First-principles data

r²SCAN+rVV10 gives a regular Si-O bond near the interface of HfO2/SiO2 on Si0.75Ge0.25(001) strained to Si (0.5 Å into the amorphous SiO2 from interface 1, the upper (001) face of Si0.75Ge0.25 against SiO2, total charge 0, reaction: Si-O + H2O → Si-OH + H-O) (remark: one path at one site in one model; not checked against measurements) a forward reaction barrier of 2.70 eV.

HSE06 predicts that an O vacancy near the interface of monoclinic HfO$_2$ with its (001) face on amorphous SiO$_2$ (2.5 Å into the monoclinic HfO2 from interface 1, total charge +2, reaction: H in the O vacancy + H on a nearby anion → the vacancy + H2) (remark: one path at one site in one model; not checked against measurements) has a forward reaction barrier of 1.18 eV, an activation energy of the reverse reaction of 0.68 eV and a reaction energy (negative = exothermic) of 0.50 eV.

LC-ωPBE gives a Si dangling bond back-bonded to two O atoms and one Si atom near the SiO$_2$/Si$_{0.75}$Ge$_{0.25}$(110) interface (Si$_{0.75}$Ge$_{0.25}$ strained to Si) (1.4 Å into the amorphous SiO2 from interface 1, total charge 0, reaction: Si• + NH3 → Si-NH2 + H) (remark: one path at one site in one model; the released atom ends up bonded, not free; an end point may not be fully relaxed; more than one step, with one saddle converged; not checked against measurements) a forward reaction barrier of 0.20 eV.

HISS predicts that an O vacancy near the interface of a-Al$_2$O$_3$ on In$_2$O$_3$(001) in the bixbyite (Ia-3) structure (2.4 Å into the bixbyite In2O3 from interface 1, total charge +1, reaction: H in the O vacancy → the vacancy + H on a nearby anion) (remark: one path at one site in one model; not checked against measurements) has a forward reaction barrier of 2.00 eV.

HSE06 predicts that near-interface V_O for SiO$_2$ on the polar c-plane faces of 4H-SiC (0.9 Å into the amorphous SiO2 from interface 1, the Si face, (0001), of 4H-SiC against SiO2, total charge 0, reaction: Si-Si + H2 → Si-H + H-Si) (remark: one path at one site in one model; may include a change elsewhere in the stack; not checked against measurements) has a forward reaction barrier of 1.48 eV, an activation energy of the reverse reaction of 2.46 eV and a reaction energy (negative = exothermic) of -0.99 eV.

RPBE predicts that a Si dangling bond (backed by two Si and one O) near the interface of HfO2/SiO2 on Si(001) (0.5 Å into the Si from interface 4, the lower (001) face of Si against SiO2, total charge 0, reaction: Si-H + H′2 → Si-H′ + HH′) (remark: one path at one site in one model; the reactants have a lower arrangement; the same calculation in HSE06 missed its lab check) has a forward reaction barrier of 1.55 eV and a reaction energy (negative = exothermic) of -0.72 eV.

LC-ωPBE gives a Ge dangling bond back-bonded to three Ge atoms near the Al$_2$O$_3$/Ge(001) interface (0.7 Å into the Ge from interface 1, the upper (001) face of Ge against Al2O3, total charge 0, reaction: Ge• + H2O → Ge-OH + H) (remark: one path at one site in one model; the released atom ends up bonded, not free; the start is hardly a minimum; not checked against measurements) a forward reaction barrier of 0.01 eV and a reaction energy (negative = exothermic) of -0.49 eV.

r²SCAN+rVV10 gives a near-interface N dangling bond back-bonded to three Ga for Si$_3$N$_4$ on polar GaN faces (0.9 Å into the GaN from interface 2, the N face, (000-1), of GaN against Si3N4, total charge 0, reaction: N• + H2 → N-H + H) (remark: one path at one site in one model; the released atom ends up bonded, not free; the start is hardly a minimum; not checked against measurements) a forward reaction barrier of 0.01 eV and a reaction energy (negative = exothermic) of -1.07 eV.

HISS gives a regular Si-O bond near the interface of SiO2 on Si(001) (0.7 Å into the amorphous SiO2 from interface 1, total charge 0, reaction: among the atoms of Si-O + H2, a step that breaks H-H and forms Si-H and O-H) (remark: one path at one site in one model; a more direct path may be much lower; not checked against measurements) a forward reaction barrier of 2.40 eV and an activation energy of the reverse reaction of 0.67 eV.

HSE06 predicts that a near-interface N dangling bond back-bonded to three Ga for SiO$_2$ on polar Al$_{0.25}$Ga$_{0.75}$N faces (0.9 Å into the Al0.25Ga0.75N from interface 2, the N face, (000-1), of Al0.25Ga0.75N against SiO2, total charge 0, reaction: N• + H2 → N-H + H) (remark: one path at one site in one model; a route with other bond changes is lower; a higher saddle may be missing; not checked against measurements) has a forward reaction barrier of 1.09 eV and an activation energy of the reverse reaction of 1.51 eV.

HSE06 predicts that O vacancy near the amorphous HfO$_2$/amorphous In$_3$GaZn$_2$O$_8$ interface (1.2 Å into the amorphous HfO2 from interface 2, total charge +2, reaction: H in the O vacancy + H on a nearby anion → the vacancy + H2) (remark: one path at one site in one model; an end point may not be fully relaxed; may include a change elsewhere in the stack; the reactants have a lower arrangement; not checked against measurements) has a forward reaction barrier of 0.72 eV and a reaction energy (negative = exothermic) of 0.38 eV.

HSE06 gives V_O near the Al$_2$O$_3$/Si(001) interface (0.2 Å into the amorphous Al2O3 from interface 1, the upper (001) face of Si against Al2O3, total charge +1, reaction: H in the O vacancy → the vacancy + H on a nearby anion) (remark: one path at one site in one model; more than one step, with one saddle converged; not checked against measurements) a forward reaction barrier of 1.91 eV and an activation energy of the reverse reaction of 1.92 eV.